compound, symmetry, case, method, formation energy [eV]
Sr2Pt2Sn, Fdd2, "neutral Sr vacancy, Sr-rich", r2SCAN, 2.17